With DFT-PBEsol, we obtain for KPtO6I (P312) an isotropic shear modulus μ (Hill approximation) of 26.98 GPa, a Hill Young's modulus E_H of 69.88 GPa, a C11 of 172.8 GPa, a C12 of 87.58 GPa and a C13 of 20.51 GPa.
Calculations on substitutional vanadium on the Ge site in GeSi2O6 (C2/c, no. 15) (1-in-4 replacement) with hybrid DFT (HSE06) yield a calculated HOMO-LUMO energy gap ΔE_HL of 3.095 eV, a net spin magnetization integrated over the cell of 1 μB and a largest atomic spin magnetic moment of 0.947 μB.